When one In atom on free-standing graphene with a divacancy whose 4 rim atoms each carry one H is calculated with r2SCAN+rVV10 (remark: not checked against measurements), the barrier to pass through the sheet from where it lands is 3.38 eV.
When Zr adatom on free-standing O-doped 1H-MoS$_2$ monolayer (one upper-face S replaced by O) is calculated with RPBE on r2SCAN+rVV10 geometries (remark: not checked against measurements; from below, a trap on the path costs more to leave; assumes that the spin changes freely), the barrier to pass through the sheet from where it lands (from above) is 3.15 eV and the barrier to pass through the sheet from where it lands (from below) is 2.01 eV.
When Au adatom on pristine freestanding monolayer h-BN is calculated with rev-vdW-DF2 on r2SCAN+rVV10 geometries (remark: not checked against measurements), the barrier to pass through the sheet from where it lands is 7.88 eV.
We ran HSE06+rVV10 on r2SCAN+rVV10 geometries on one Sn atom on free-standing monolayer h-BN with a divacancy (remark: not checked against measurements; leaving the opening costs more) and found that its barrier to pass through the sheet from where it lands is 1.13 eV.
We ran RPBE on rev-vdW-DF2 geometries on single Bi atom on freestanding 1H-phase TaS$_2$ monolayer with two S vacancies on opposite faces at nearest sites (remark: not checked against measurements) and found that its barrier to pass through the sheet from where it lands is 2.45 eV.
We ran r2SCAN+rVV10 on one Ti atom on free-standing pristine monolayer 1T-TiS2 (remark: not checked against measurements) and found that its barrier to pass through the sheet from where it lands is 1.90 eV.
When single W atom on freestanding 1H-phase TaS$_2$ monolayer with two S vacancies on opposite faces at nearest sites is calculated with RPBE on rev-vdW-DF2 geometries (remark: not checked against measurements), the barrier to pass through the sheet from where it lands is 2.51 eV.
When one Al atom on free-standing pristine monolayer 1H-WSe2, at 2% biaxial tension is calculated with RPBE on r2SCAN+rVV10 geometries (remark: not checked against measurements; the saddle is unconfirmed), the barrier to pass through the sheet from where it lands is 1.77 eV.
We ran r2SCAN+rVV10 on Cr adatom on a free-standing 1T-SnS$_2$ monolayer containing a single top-layer S vacancy (remark: not checked against measurements; a trap on the path costs more to leave; from below, a trap on the path costs more to leave) and found that its barrier to pass through the sheet from where it lands (from above) is 0.93 eV and its barrier to pass through the sheet from where it lands (from below) is 1.17 eV.
When an Sr atom adsorbed on free-standing graphene containing a divacancy with 4 N-for-C substitutions around its edge is calculated with RPBE on r2SCAN+rVV10 geometries (remark: not checked against measurements; leaving the opening costs more), the barrier to pass through the sheet from where it lands is 3.50 eV.
When single Li atom on freestanding monolayer h-BN with one N vacancy is calculated with RPBE on r2SCAN+rVV10 geometries (remark: not checked against measurements), the barrier to pass through the sheet from where it lands (from above) is 2.95 eV and the barrier to pass through the sheet from where it lands (from below) is 2.95 eV.
When a single In atom on unsupported monolayer hexagonal BN with a six-atom ring hole passivated by 6 H, one per rim atom is calculated with RPBE on r2SCAN+rVV10 geometries (remark: not checked against measurements), the barrier to pass through the sheet from where it lands is 1.43 eV.